The reaction TiCl4 → TiCl3* + Cl* on amorphous HfO2 with 6.7 OH per nm² (1.19 nm² cell) was studied in optB88-vdW//r2SCAN+rVV10 (remark: not checked against measurements; one patch of a glass that a learned potential made; other bonds change too), where its reaction energy from the separated reactants to the adsorbed products equals -1.53 eV.
Within DFT (r2SCAN), a Ga atom (bonded to 5 O; 3.69 Å from the defect) at interstitial H (charge -1; as a hydroxyl; nearest metals Zn at 2.3 Å, Zn at 2.4 Å, Ga at 3.0 Å, In at 3.0 Å and Zn at 3.0 Å) in a-InGaZnO4 (low density, 5.53 g/cc) (remark: such values missed their lab check; a learned potential made the glass; metals trap two of the electrons, and in HSE06 such forms are almost never as stable as charge +1; includes a lasting rearrangement of the glass) is found to have a ⁷¹Ga quadrupole coupling constant (C_Q) of -5.8 MHz and an electric field gradient asymmetry parameter of 0.74.